formula; symmetry; case; theory; formation energy before relaxation [eV]; change in total magnetic moment [μB]
YRh2; Fd-3m; neutral Rh vacancy, Rh-rich; DFT-r2SCAN; 2.48; 0.0
CaCTeO5; Pbca; point defect Vac_{Ca}^{×}, μ_Ca at the Ca-rich limit; DFT-r2SCAN; 12.01; 2